At the DFT-PBEsol level, the (010) surface of TaNb2Mo3 (space group Cmmm) (4.6 Å film) shows a density of states within about 0.2 eV of the Fermi level of 1.298 states/eV per atom.

At the DFT-HSE06 level, CoNiCuAl3 (space group #99) shows a density of states within about 0.2 eV of the Fermi level of 0.259 states/eV per atom, a spin polarisation near the Fermi level of -17.07 % and a largest spin moment on one atom of 1.130 μB.